Calculated properties

Q: What does GGA-PBEsol give for Sr2La2LiCuS2Te4 (No. 12) (2 + 2 superlattice)?
A: The hole mass (harmonic mean over directions) is 0.480 m_e.

Task: estimate the G0W0+BSE result for Na4SiGeO6 (No. 8) (2 + 2 superlattice).
Answer: binding energy of the lowest direct exciton 1.089 eV and refractive index at 589 nm with excitons 1.583

Q: What does r²SCAN give for NiPtZn6 (No. 123) (1 + 1 superlattice) (remark: doubtful: two programs disagree under PBEsol)?
A: The refractive index at 193 nm is 0.979.

Q: What does HSE give for AgGa3P2Se2 (No. 115)?
A: The density is 4.931 g/cm³, the mean distance to the nearest neighbour is 2.419 Å, the lattice constant a is 3.901 Å, the lattice constant c is 11.88 Å and the mean distance from P to its 4 nearest neighbours is 2.371 Å.

Q: What does r²SCAN give for TiGaRuIr (No. 156) (3 + 3 superlattice)?
A: The density is 12.09 g/cm³, the mean distance to the nearest neighbour is 2.591 Å, the lattice constant a is 4.306 Å, the lattice constant c is 10.54 Å, the mean distance from Ga to its 8 nearest neighbours is 2.642 Å and the mean distance from Ti to its 8 nearest neighbours is 2.633 Å.

Q: What does HSE give for ZnCdSb2P2 (No. 6) (1 + 1 superlattice)?
A: The volume is 22.0 Å³ per atom.

Task: estimate the PET-OMAD-S (machine-learned potential) result for AgCuZrS3 (Cmcm).
Answer: volume 17.6 Å³ per atom

Q: What does r²SCAN give for Ti2Fe3Pt3 (Pmmm) (remark: doubtful)?
A: The density of states within about 0.4 eV of the Fermi level is 0.511 states/eV per atom, the spin polarisation near the Fermi level is -78.94 % and the largest spin moment on one atom is 2.771 μB.

Q: What does r²SCAN give for MnCrB4 (No. 191) (2 + 2 superlattice) (remark: doubtful)?
A: The elastic constant C44 is 133.2 GPa, the orbital moment of the most magnetic element is 0.003 μB, the Poisson's ratio (Hill average) is 0.186, the longitudinal speed of sound in a polycrystal is 9.172 km/s, the transverse speed of sound in a polycrystal is 5.698 km/s and the elastic Debye temperature is 940.9 K.

Task: estimate the r²SCAN+D3(BJ) result for a nanosheet of Sb2S2Te (two layers, turned 180°, S over S).
Answer: electron affinity 4.81 eV

Task: estimate the vdW-DF-C09 result for NbZnCd2 (No. 123).
Answer: density of states within about 0.4 eV of the Fermi level 0.441 states/eV per atom

Q: What does sX-LDA give for a nanosheet of SnAt2 (two layers, parallel, At over At)?
A: The ionization potential is 6.02 eV.

Q: What does r²SCAN give for Ir3SiGe (P2/c) (2 + 2 superlattice)?
A: The mean distance from Si to its 8 nearest neighbours is 2.500 Å and the mean distance from Ge to its 8 nearest neighbours is 2.548 Å.

Q: What does GGA-PBEsol give for YbPtPb2 (No. 123) (remark: doubtful: two programs disagree under PBEsol)?
A: The density of states within about 0.4 eV of the Fermi level is 0.445 states/eV per atom.

Q: What does OFR2 give for CaCdGa3 (No. 119)?
A: The density of states within about 0.4 eV of the Fermi level is 0.229 states/eV per atom.

Q: What does HSE give for La2AgAuO4 (No. 2) (1 + 1 superlattice)?
A: The volume is 18.3 Å³ per atom.